Crystal & Space group & Case & Functional & Interatomic distance for the most elongated W–W neighbor pair under 12.5% tensile strain [Å] & Interatomic distance for the most elongated W–W neighbor pair under 15% tensile strain [Å] & Interatomic distance for the most elongated W–W neighbor pair under 17.5% tensile strain [Å] & Interatomic distance for the most elongated W–W neighbor pair under 18.8% tensile strain [Å] & Interatomic distance for the most elongated W–W neighbor pair under 20% tensile strain [Å] \\
\hline
W & Im-3m & ordered alloy with V on 1 of 16 W sites, neutral W15V cell of symmetry Pm-3m, in tension along [100], other stresses relaxed & r2SCAN meta-GGA & 3.579 & 3.678 & 3.784 & 3.844 & 3.896 \\